First-principles data

tetragonal CdZn₄O₅ (I-4m2, no. 119) / r2SCAN meta-GGA / C33: 167.2 GPa / C44: 45.84 GPa / isotropic Poisson ratio (VRH): 0.393 / isotropic aggregate VP: 5.540 km/s / vt (polycrystal): 2.329 km/s / Debye temperature from elastic wave velocities: 337.1 K